DFT-PBEsol gives the Hf2TiC3(10-10) surface (#164) (5.5 Å thick film) a surface energy of 4.09 J/m².

DFT-PBE predicts that the RbFe2Bi2(1 0 1) surface (#139) (7.0 Å thick film) (remark: doubtful: it includes the strain energy of another functional's geometry) has a surface energy of 0.58 J/m².

PW91 predicts that the BeHg2Zn(0 0 1) surface (#4) (12.6 Å thick film) (remark: doubtful: it includes the strain energy of another functional's geometry) has a surface energy of -0.06 J/m².

MACE-MPA-0 (machine-learned potential) predicts that the (10-10) surface of C14 Laves phase TiFe2 (P63/mmc) (4.0 Å film) has a surface energy of 2.34 J/m².

DFT-PBEsol predicts that the AlPS4(1 0 0) surface (#82) (11.1 Å thick film) has a surface energy of 0.37 J/m².

DFT-PBEsol gives the Fe(1 1 1) surface (#225) (3.9 Å thick film) (remark: doubtful) a surface energy of 2.90 J/m². When Fe (δ, Im-3m) is measured, the mean surface energy is 1.91 J/m² (at melting point, in argon, zero creep).

SCAN gives the AlN(10-10) surface (13.5 Å thick film) (remark: doubtful: it includes the strain energy of another functional's geometry) a surface energy of 2.43 J/m².

PET-OMat-S (machine-learned potential) predicts that the (11-20) surface of Cd2Zn3S4Te (R3m) (8.1 Å film) has a surface energy of 0.15 J/m².

DFT-PBEsol gives the NbBSi2(11-20) surface (#160) (4.7 Å thick film) a surface energy of 1.69 J/m².

DFT-PBEsol gives the (100) surface of Sr2TiSnO6 (I4/m) (5.6 Å film) a surface energy of 0.97 J/m².

DFT-PBEsol gives the W5Mo(0 1 0) surface (#65) (6.8 Å thick film) (remark: doubtful: it includes the strain energy of another functional's geometry) a surface energy of 3.64 J/m².

SevenNet-l3i5 (machine-learned potential) predicts that the FeB-type TiSi(0 0 1) surface (10.0 Å thick film) has a surface energy of 2.36 J/m².